Calculated properties

Q: What does r2SCAN+rVV10 give for a Si dangling bond (backed by three Si) near the interface of SiO2 on Si0.75Ge0.25(001) strained to Si (0.8 Å into the Si0.75Ge0.25 from interface 2, total charge 0, reaction: Si-H + HF → Si-F + H2) (remark: one path at one site in one model; not checked against measurements)?
A: The relative energy of the initial configuration (zero: neutral passivated defect alone + gaseous HF) is -0.19 eV, the transition-state energy relative to the isolated neutral passivated site and gas-phase HF is 1.23 eV, the relative energy of the final state (zero = neutral passivated site alone + HF gas) is -0.54 eV and the reaction energy from isolated reactants to isolated products is -0.99 eV.

Task: estimate the r2SCAN meta-GGA result for an unsaturated bond on a Si atom bonded to three other Si atoms, close to the interface of Si$_{2}$N$_{2}$O on Si(001) (1.0 Å into the Si from interface 2, total charge 0, reaction: Si-H + HF → Si-F + H2) (remark: one path at one site in one model; the bonds that change differ from those named; not checked against measurements).
Answer: relative energy of the initial configuration (zero: neutral passivated defect alone + gaseous HF) 0.46 eV, transition-state energy relative to the isolated neutral passivated site and gas-phase HF 2.00 eV, relative energy of the final state (zero = neutral passivated site alone + HF gas) -0.10 eV and reaction energy from isolated reactants to isolated products -0.86 eV

Task: estimate the RPBE result for an undercoordinated Si atom with three C neighbours near the interface of 4H-SiC/SiO$_{2}$ on the polar faces of the 4H-SiC (0.8 Å into the 4H-SiC from interface 1, the Si face, (0001), of 4H-SiC against SiO2, total charge 0, reaction: Si-H + HF → Si-F + H2) (remark: one path at one site in one model; not checked against measurements).
Answer: relative energy of the initial configuration (zero: neutral passivated defect alone + gaseous HF) 0.10 eV, transition-state energy relative to the isolated neutral passivated site and gas-phase HF 1.49 eV, relative energy of the final state (zero = neutral passivated site alone + HF gas) -0.35 eV and reaction energy from isolated reactants to isolated products -0.68 eV

Task: estimate the r2SCAN meta-GGA result for a near-interface Si dangling-bond defect backed by one Si and two O in SiO$_{2}$ on Si(110) (1.4 Å into the amorphous SiO2 from interface 1, total charge 0, reaction: Si-H + HF → Si-F + H2) (remark: one path at one site in one model; not checked against measurements).
Answer: relative energy of the initial configuration (zero: neutral passivated defect alone + gaseous HF) -0.38 eV, transition-state energy relative to the isolated neutral passivated site and gas-phase HF 1.07 eV and reaction energy from isolated reactants to isolated products -1.53 eV